Simulation summary

At the HSEsol level, NaReO4 (space group I41/a) shows a total magnetic moment per atom of 0.00 Bohr magnetons per atom.

According to r²SCAN, for the best-conducting or the mean polarisation, Y4AsS3 (space group #139) has an E_pl of the lowest plasmon mode (best-conducting or average polarization) of 2.31 eV.

According to r2SCAN, a (0001) slab of ScV2MoC3H (space group #160) has a surface formation energy of 1.89 J/m^2.

According to linear response in r²SCAN, Li2ScTiB6 (space group P-6m2) has an electron-phonon coupling strength of 0.46.

According to r²SCAN+U, Mn3HF5 (space group #65) has an ω_max(Γ) without LO-TO splitting of 1195 cm-1.

According to G0W0@r²SCAN, Na4TeO5 (space group #2) has an electron lifetime τ(E_c + 15 eV) from G_0W_0 of 4.00 fs.

At the Boltzmann equation in PET-MAD, on a structure that the potential relaxed and DFT didn't level, Ca3Mg2O2N2 (space group #164) (temperature: 300, grain: 20) shows an orientationally averaged lattice thermal conductivity κ_lat with grain-boundary scattering (d = 20 nm, T = 300 K, ML potential, BTE) of 5.41 W m⁻¹ K⁻¹.

According to r2SCAN, K2NiH4 (space group #139) has a total magnetic moment per atom of 0.00 Bohr magnetons per atom.